Calculated properties

* SnGe$_3$Te$_4$ [Pm], neutral Te on the Ge site (Te$_\text{Ge}$) (site 2 of 3), 32-atom supercell: rVV10 calculated energy separation between the highest filled and lowest empty states 0.000 eV
* rubidium zinc phosphide RbZnP [P-6m2]: DFT (PBEsol) (remark: without LO-TO splitting) highest phonon wavenumber at q = 0 (without LO–TO splitting) 320 1/cm